Compound; System; Method; Remark; Calculated energy gap change due to doping, between the band edges of host character [eV]
F-43m GaP containing 3.9×10²⁰ cm⁻³ of C_Ga defects (1.56% of Ga sites); regularly spaced neutral dopants, constrained to the pristine r2SCAN cell, no SO coupling; DFT-r2SCAN; not checked against measurements; -0.035
c-SrTiO₃:Y (Pm-3m) with Y_Sr on 6.25% of Sr sites, 1.0×10²¹ cm⁻³; regularly spaced neutral dopants, constrained to the pristine r2SCAN cell, no SO coupling; DFT-r2SCAN; "the same calculation in HSE06 missed its lab check; forms that distort the whole host were lower"; 0.103
hexagonal 2H-MoS₂ (P63/mmc) with S sites 2.08% occupied by Te (7.7×10²⁰ dopants/cm³); bulk layered material, ordered neutral dopants, lattice constants fixed at pristine r2SCAN+rVV10 values, SOC neglected; r²SCAN on r²SCAN+rVV10 geometries; the same calculation in HSE06 missed its lab check; -0.034
Cd-doped AlP (F-43m, 6.25% of Al sites substituted, 1.5×10²¹ cm⁻³); regularly spaced neutral dopants, constrained to the pristine r2SCAN cell, no SO coupling; TASK on r²SCAN geometries; the same calculation in HSE06 missed its lab check; -0.119
2H-MoS2 (P63/mmc) with Cl on 1% of the S sites (3.7×10²⁰ cm⁻³); bulk layered crystal, periodic array of neutral dopants, at the undoped r2SCAN+rVV10 lattice, site symmetry m, no spin-orbit coupling; r²SCAN on r²SCAN+rVV10 geometries; "not checked against measurements; another form is close in energy, and other methods may prefer it; other states lie between the host-like edges"; -0.008
O-site-doped In₂O₃ (Ia-3) with [Se]/([Se] + [O]) = 1.04% (4.8×10²⁰ cm⁻³); regularly spaced neutral dopants, constrained to the pristine r2SCAN cell, no SO coupling; LAK on r²SCAN geometries; "the same calculation in HSE06 missed its lab check; other states lie between the host-like edges"; 0.057
crystalline germanium (Fd-3m) with 3.4×10²⁰ cm⁻³ of beryllium impurities occupying 0.781% of the lattice sites; neutral dopants on a regular lattice, r2SCAN cell of the dopant-free crystal, SOC off, L valley used for the CBM; LAK on r²SCAN geometries; the same calculation in HSE06 missed its lab check; -0.049
P-4m2 GaAlAs₂ doped with 1.4×10²¹ cm⁻³ C (12.5% of the Al sites); ordered alloy, periodic dopants in charge state q = 0, undoped lattice parameters from r2SCAN, w/o SOC; DFT-r2SCAN; not checked against measurements; -0.108
In-site-doped In₂O₃ (Ia-3) with [Pb]/([Pb] + [In]) = 3.12% (9.5×10²⁰ cm⁻³); neutral dopant in a periodic supercell, site coordinated by 6 O, undoped r2SCAN lattice parameters, site symmetry 2, without SOC; DFT-r2SCAN; "not checked against measurements; another form is close in energy, and other methods may prefer it; its carriers are neither clearly free nor bound"; -0.245
Zn₂SnO₄ (P₄₁₂₂) doped with Mo on 3.12% of the Zn sites (7.7×10²⁰ cm⁻³); periodic supercell, dopant charge state q = 0, site next to 6 O, undoped r2SCAN cell parameters, SOC not included; DFT-r2SCAN; the same calculation in HSE06 missed its lab check; 0.020
hexagonal 2H-MoS₂ (P63/mmc) with Mo sites 4.17% occupied by Re (7.7×10²⁰ dopants/cm³); bulk layered material, ordered neutral dopants, lattice constants fixed at pristine r2SCAN+rVV10 values, SOC neglected; HSE06 on r²SCAN+rVV10 geometries; this method missed its lab check; 0.002
hexagonal 2H-MoTe₂ (P63/mmc) with Mo sites 4.17% occupied by Ta (5.4×10²⁰ dopants/cm³); bulk layered material, ordered neutral dopants, lattice constants fixed at pristine r2SCAN+rVV10 values, SOC neglected; TASK on r²SCAN+rVV10 geometries; the same calculation in HSE06 missed its lab check; -0.024